Computed values

We ran PBE+D3(BJ) on Ag2LiZn (#123) (remark: doubtful: it includes the strain energy of another functional's geometry) and found that its energy of mixing from AgZn and AgLi in the Pm-3m structure is -40.17 meV/atom.
We ran DFT (PBE) on a neutral Ge vacancy (VGe) (4-fold site) in Ge2SiN4 (#74) (28-atom supercell, referenced to the pure elements) (remark: doubtful: the cell, or its vacuum, may be too small for this result) and found that its formation energy is 7.00 eV.
We ran DFT (r2SCAN) on Sr at the Ba position (SrBa) in cubic BaF2 (1 in every 8 substituted) and found that its substitution energy is 0.01 eV.
When Zr3Ta2C5 (#166) is calculated with PET-OMAD-S (machine-learned potential) (remark: without LO-TO splitting), the highest zone-center phonon frequency is 670 cm-1.
When a neutral As vacancy (VAs) (site 3 of 4) in In5NAs4 (#8) (calculated in a cell of 30 atoms) is calculated with DFT (r2SCAN), the density of states within about 0.4 eV of the Fermi level is 0.119 states/eV per atom.
When a neutral H interstitial defect (H_i) in GaAs (#36) (+1% biaxial strain in the (10-10) plane, 32-atom supercell) is calculated with DFT (PBEsol), the largest shift of a host atom is 0.504 Å.
We ran DFT (PBEsol) on CsInSe3 (100) (#14) (8.0 Å slab) and found that its surface energy is 0.08 J/m2.
We ran DFT (PBEsol) on TiSSe (#156) (remark: doubtful: it includes the strain energy of another functional's geometry) and found that its formation energy is -1.26 eV/atom.
We ran DFT (r2SCAN) on a neutral Sr vacancy (VSr) in Sr2NCl (#166) (biaxially strained by +1% in the (0001) plane, supercell of 28 atoms, pure-element chemical potentials) (remark: doubtful: it includes the strain energy of another functional's geometry) and found that its formation energy is 4.24 eV.
When Hf3Sn3N8 (R-3m) is calculated with PET-OMat-S (machine-learned potential), the formation energy is -0.76 eV/atom.
We ran DFT (r2SCAN) on Ge substituting for Si in FeB-type TiSi (Pnma) (1 in 16) (remark: doubtful: it includes the strain energy of another functional's geometry) and found that its substitution energy is 0.39 eV.
We ran r²SCAN+rVV10 on Fe3Co2Ni (010) (#65) (11.7 Å slab) (remark: doubtful: it includes the strain energy of another functional's geometry) and found that its surface energy is 2.89 J/m2.
When Cl at the Se position (ClSe) in antifluorite Li2Se (#225) (1 in every 16 substituted) is calculated with DFT (PBE) (remark: doubtful), the net spin moment of the cell is 0.185 μB and the largest spin moment on one atom is 0.002 μB.
Experimentally, undoped C (diamond, Fd-3m) has a band gap of 5.33 eV (298 K). When substitutional N (NC) in 3R graphite (C) (6.25% N substitution) is calculated with r²SCAN+rVV10 (remark: doubtful), the calculated widest gap near the Fermi level is 0.243 eV.
We ran PET-OMAD-S (machine-learned potential) on the (11-20) surface of CdZnTe2 (P3m1) (6.7 Å film) and found that its surface energy is 0.24 J/m2.
When the (11-20) surface of MgZnO2 (R-3m) (4.6 Å film) is calculated with DFT (PBE), the work function is 4.53 eV.
We ran rev-vdW-DF2 on a 2D form of FeBiSbTe4 (#160) (2-layer stack) and found that its work function is 4.60 eV.
When CsRbZrF6 (#164) is calculated with DFT (PBEsol), the volume is 18.3 Å³/atom.
We ran PBE+D3(BJ) on a 2D form of ordered W0.75Mo0.25S2 (#8) (2-layer stack) and found that its mean distance to the nearest neighbour is 2.406 Å, its height between the outermost atoms is 9.199 Å and its mean spacing of the layers is 6.053 Å.
We ran DFT (PBE) on fluorite-type BaCl2 (111) (12.8 Å slab) and found that its mean distance to the nearest neighbour is 3.183 Å, its distance between the film's outermost nuclei is 10.71 Å and its shortest distance between two atoms is 3.169 Å.
We ran DFT (r2SCAN) on CoCu3 (001) (#15) (7.0 Å slab) (remark: doubtful: it includes the strain energy of another functional's geometry) and found that its surface energy is 1.89 J/m2.
When HfWV2O8 (#47) is calculated with r²SCAN+rVV10, the density of states within about 0.4 eV of the Fermi level is 0.365 states/eV per atom, the spin polarisation near the Fermi level is 80.51 % and the largest spin moment on one atom is 1.761 μB.
We ran DFT (r2SCAN) on the (11-20) surface of MgAu2PbSn2 (R3m) (4.6 Å film) and found that its work function is 4.02 eV.
We ran DFT (PBE) on the (010) surface of PtPdGe2 (Pmc21) (18.8 Å film) and found that its work function is 4.72 eV.